DFT results

crystal; symmetry; system; functional; maximum local spin moment [μ_B]
Pt2VMoSe8; P2; 2D form, 2-layer slab; r²SCAN+rVV10; 0.630